Simulation summary

[r2SCAN+rVV10] slab model of the orthorhombic Pca21 HfO2 (011) surface (free-standing, 8 cation layers), polar axis c, with 1 HF taken up on each face per 37 Å² cell (remark: not checked against measurements; it may have no barrier to the lower form; only metastable): eff. coordination no., cation layer 1 from the positive-polarization side = 5.7, eff. coordination no., cation layer 2 from the positive-polarization side = 6.9, eff. coordination no., cation layer 3 from the positive-polarization side = 6.4, eff. coordination no., cation layer 4 from the positive-polarization side = 6.5, eff. coordination no., cation layer 5 from the positive-polarization side = 6.4, eff. coordination no., cation layer 6 from the positive-polarization side = 6.6